compound, symmetry, theory, Hill shear modulus [GPa], polycrystalline Young's modulus (Hill) [GPa], Poisson's ratio (Hill), aggregate compressional wave velocity V_P [km s⁻¹], S-wave velocity of the polycrystalline material [km s⁻¹], elastic-constant Debye temperature T_D [K]
TaWMo2P4, Cm, SevenNet-0 (machine-learned potential), 62.25, 170.4, 0.369, 5.618, 2.562, 349.4